Q: What does r2SCAN ΔSCF on r2SCAN+rVV10 geometries give for a surface Zr atom (bonded to 6 O, and to S of the adsorbate; 1.1 Å below the adsorbate-free surface's top heavy atom) beside intact adsorbed EtSH on bare monoclinic ZrO2(-111) (coverage 0.75 per nm²) (remark: its lab check passed, but had no case like this; its calibration, in a metal, may not carry over; less sure for a transition metal in a compound)?
A: The core-level Zr 3d5/2 binding energy (from the vacuum level of the adsorbate-free surface, calibrated to one measured line) is 186.82 eV.